Calculated properties

Q: What does r2SCAN+rVV10 give for HfCl4 adsorbed on a full inhibitor layer of butanethiol (bound by BuSH + OH* → C4H9S* + H2O; 4.1 per nm²) on amorphous MoO3 with an OH density of 4.1 nm⁻², as a model of native Mo oxide (slab cell with a surface area of 1.46 nm²) (remark: one patch of a glass that a learned potential made)?
A: The shortest hafnium–oxygen distance, from the molecule to the surface is 2.23 Å, the vertical position of the precursor's Hf atom relative to the topmost non-hydrogen atom of the unperturbed layer, positive above is -1.2 Å and the net Bader charge of the adsorbed molecule is -0.05 e.

Q: What does HSE06 on r2SCAN+rVV10 geometries give for an unsupported (101) nanosheet comprising 8 cationic layers of orthorhombic Pca21-ZrO2 (polar along c, 1 N_O (positive face) and 1 F_O (negative face) per 37 Å² surface cell) (remark: not checked against measurements)?
A: The γ_surf (mean of both faces, relative to the crystal and free HF and NH3 and H2O at 0 K) is 1.65 J/m^2, the energy relative to the bulk monoclinic (P21/c) phase and free HF and NH3 and H2O at 0 K is 541.2 meV per cation, the ΔE_bulk of the parent phase relative to the m-phase (P21/c) is 62.7 meV per cation, the energy change from the bare film (per pair of charges put on the faces, taking up HF and NH3 and giving off H2O, negative if favorable) is -0.574 eV, the vacuum level difference between the polar faces (positive minus negative) is -0.90 eV and the change in ionization potential relative to the bare film (from the bulk VBM, averaged over both surfaces) is 0.17 eV.

Q: What does PBEsol give for anatase TiO2 with 1 Sn for Ti in 8 formula units ((001) film at 0% biaxial strain, space group P-42m, the ideal anatase cell's axes a ≤ b) (remark: the same calculation in PBEsol on the r2SCAN+rVV10 structure missed its lab check)?
A: The optical relative permittivity parallel to a is 6.38, the high-frequency relative permittivity ε_∞ in the b direction is 6.38 and the high-frequency relative permittivity parallel to the c axis is 5.94.

Q: What does ωB97M-V/SMD//B3LYP-D4 with 12 explicit outer waters give for [TiF3(H2O)3] in aqueous solution (octahedrally coordinated, doublet spin state)?
A: The total intrinsic atomic orbital (IAO) charge on the outer waters is 0.16 e.

Q: What does r²SCAN give for the N_O defect in a-In-Zn-O (In/Zn = 1/5) (O site originally coordinated by two Zn at 2.08 and 2.08 Å and two In at 2.20 and 2.31 Å) (remark: a learned potential made the glass; not checked against measurements, and a related check on crystals missed; the RPA puts such levels lower in energy; one site in one model)?
A: The E_CBM - E(+/−) is 0.50 eV.

Task: estimate the RPBE//rev-vdW-DF2 result for the reaction CH3I* → CH3* + I* on Al/Rh-terminated RhAl(110).
Answer: activation energy from the adsorbed reactant 0.80 eV and transition-state energy referenced to the vapor-phase reactant 0.52 eV

Task: estimate the PBE0-D3(BJ)//ωB97X-D3(BJ) result for the gas-phase dissociative ionization e⁻ + PH2Ph → PH2⁺ + Ph + 2 e⁻ (remark: not checked against measurements).
Answer: thermodynamic threshold (T = 0 K) 13.40 eV

Task: estimate the RPBE//rev-vdW-DF2 result for the reaction Ni(acac)2* → Ni(CH3C(O)CC(CH3)O)(acac)* + H* on Al/Ni-terminated NiAl(110) precovered with 21.9 Ni per nm² (1.64 nm² cell, acac: acetylacetonate) (remark: the surface itself rearranges; may include the slab's own magnetism; the program warned about an electronic state).
Answer: transition-state energy referenced to the vapor-phase reactant 1.31 eV

Task: estimate the r²SCAN result for an O atom (bonded to 1 In and 2 Ga; 2.89 Å from the defect) at interstitial H (charge +1; as a hydroxyl; nearest metals In at 2.7 Å, Ga at 2.7 Å, In at 2.7 Å, Ga at 2.8 Å and In at 2.9 Å) in amorphous In-Ga-O with In:Ga = 1:1 (remark: such values missed their lab check; a learned potential made the glass; includes a lasting rearrangement of the glass).
Answer: C_Q (e²qQ/h) of ¹⁷O 3.14 MHz and electric field gradient asymmetry parameter 0.75

Task: estimate the DD-PBE0 on HSE06 geometries result for a vacancy of Si in HfSiO4 (I41/amd) (charge -1, spin 1/2, about C1 symmetry, nucleus: Hf with 8 O at 1.97 to 2.40 Å, 3.2 Å from the atom with the most spin).
Answer: spin density integrated over the atom's Voronoi cell -0.001 electrons

Q: What does PBE0-D3(BJ)/SMD//B3LYP-D4 with 12 explicit outer waters give for the cathodic reaction of [As(HPO4)(OH)4]⁻ with 2 H⁺ and 2 e⁻ to give [As(HPO4)(OH)2]⁻ and 2 H2O in aqueous media (ligand, in any protonation state: phosphate) (remark: the method's mean absolute error on like measurements is 0.19 V)?
A: The standard electrode potential relative to the standard hydrogen electrode (SHE) is 0.64 V.

Task: estimate the vdW-DF2 result for GaCl3 adsorbed on TiN(111), with a full layer of NH in the places of the next N (coverage 1.08 per nm², intact) (remark: not checked against measurements; an idealized termination; counts from the monomer, though the vapour can be largely dimers).
Answer: adsorbate binding energy E_b (more negative = stronger binding) -1.20 eV

Q: What does rev-vdW-DF2 give for Si-terminated NbSi2(10-12) with an adlayer of Br atoms (lateral cell area: 1.53 nm²)?
A: The work function at an adsorbate density of 5.2 nm⁻² is 4.96 eV and the mean Bader charge per adsorbate at 5.2 per nm² is -0.58 e.

Task: estimate the ωB97M-V without VV10//ωB97X-D3(BJ) result for gaseous C2F5Br (name: bromopentafluoroethane).
Answer: permanent dipole moment 0.73 D and mean static electronic polarisability 7.71 Å^3

Task: estimate the HSE06 on r2SCAN geometries result for an O atom (neighbours Zn at 1.99 Å (which has 4 O), In at 2.07 Å (4 O), In at 2.10 Å (6 O), Zn at 2.47 Å (4 O); 2.62 Å from the defect) at interstitial H (charge -1; as H on metal; nearest metals Zn at 1.7 Å, In at 2.0 Å, Zn at 2.4 Å, Ga at 3.2 Å and In at 3.2 Å) in amorphous phase of In-Ga-Zn-O with 4:2:3 cation stoichiometry (remark: such values missed their lab check; a learned potential made the glass; usually not the lowest form at this charge).
Answer: C_Q (e²qQ/h) of ¹⁷O 5.28 MHz and electric field gradient asymmetry parameter 0.21

Q: What does r²SCAN give for one added water molecule (whole or as two hydroxyls) in amorphous In-Zn oxide (In:Zn = 1:1) (charge 0, as two hydroxyls, with O bonded to Zn at 1.99 Å, Zn at 2.10 Å, In at 2.30 Å, and O bonded to In at 2.15 Å, In at 2.23 Å) (remark: a learned potential made the glass)?
A: The highest harmonic wavenumber of the defect with the host atoms frozen is 3656 1/cm and the average Bader charge of those O atoms is -1.27 e.

Task: estimate the HSE06 ΔSCF on r2SCAN geometries result for C on Al's site next to Ga on Al's site in α-Al2O3 (R-3c) (charge +1, atom: Ga with 6 O at 1.81 to 2.35 Å, part of the defect) (remark: such values missed their lab check, which had only other elements).
Answer: Ga 2p XPS chemical shift vs. Ga on the Al site (q = 0) 0.38 eV

Task: estimate the rev-vdW-DF2 result for the reaction Zr(N(CH3)2)* → Zr(CH3NCH2)* + H* on Si-terminated ZrSi2(021) (axes c < a < b) (remark: the barrier may be too low, as DFT didn't follow the whole path).
Answer: d_TS(C-H), breaking bond 1.82 Å, modulus of the imaginary harmonic frequency of the transition structure on a rigid slab 205 1/cm, transition-state net Bader charge of the adsorbate 0.82 e and ZPE(TS) − ZPE(reactant state) -0.16 eV

Q: What does r²SCAN give for HfO2:Ba (9.38 cat%) in the monoclinic P21/c phase with compensating V_O on 4.69% of sites (fully relaxed, single Hf29Ba3O61 SQS) (remark: not checked against measurements)?
A: The average high-frequency dielectric constant ε_∞ is 4.48.

Q: What does rev-vdW-DF2 give for the Si-terminated CoSi2(111) surface with one Si atom at 1.5 Å depth replaced by Sn (remark: this method missed its lab check on pure metals; the thin clean slab is slightly more stable with its upper planes slid; metastable, as the impurity lies lower away from the site)?
A: The E_sub (Sn replacing Si, solid α-Sn and solid Si references) is 1.75 eV and the segregation energy relative to the equivalent site 6.1 Å below the surface (negative if this site is favored) is 0.05 eV.

Q: What does rev-vdW-DF2 give for CCHCH2CCCH2CH2CO on Ir(211)?
A: The net Bader charge of the adsorbate is -0.85 e, the work function change upon adsorption at one adsorbate per 1.09 nm² is -1.07 eV and the highest harmonic vibrational frequency of the adsorbate is 3027 1/cm.

Q: What does r2SCAN+rVV10//rev-vdW-DF2 give for the reaction Rh(acac)(cod)* → Rh(acac)* + cod* on Rh(211) (acac: acetylacetonate, cod: 1,5-cyclooctadiene) (remark: this method puts whole depositions too far uphill; the slab's lower magnetic state isn't used)?
A: The surface reaction energy ΔE, each adsorbate in its own cell is -1.19 eV.

Task: estimate the B2GP-PLYP-D3(BJ)//ωB97X-D3(BJ) result for the gas-phase dissociative ionization e⁻ + LuBr3 → LuBr2⁺ + Br + 2 e⁻ (remark: not checked against measurements).
Answer: thermodynamic threshold (T = 0 K) 11.46 eV

Task: estimate the transition-state theory on r2SCAN+rVV10 result for the reaction Si-O + NH3 → Si-NH2 + H-O of one molecule with one Si-O bond in non-crystalline SiO2 (one representative site, d(Si–O) = 1.63 Å, ∠Si–O–Si = 125°, attacked Si bound to 4 O, leaving O to 2 Si) (remark: not checked against measurements; a learned potential made the glass; rough, as the saddle's unstable mode wasn't resolved; no tunnelling or back reaction).
Answer: log10(A/s⁻¹) at 25 °C (ZPE term included in A) 11.7, base-10 logarithm of the unimolecular rate constant in s⁻¹ for reaction of the pre-reactive complex at 400 °C -4.3, lg r at 400 °C (reaction frequency r per bond in s⁻¹, gas uptake equilibrated at 1 bar) -8.9, log10(A/s⁻¹) at 400 °C (ZPE term included in A) 11.4, base-10 logarithm of the unimolecular rate constant in s⁻¹ for reaction of the pre-reactive complex at 900 °C 2.3 and lg r at 900 °C (reaction frequency r per bond in s⁻¹, gas uptake equilibrated at 1 bar) -2.9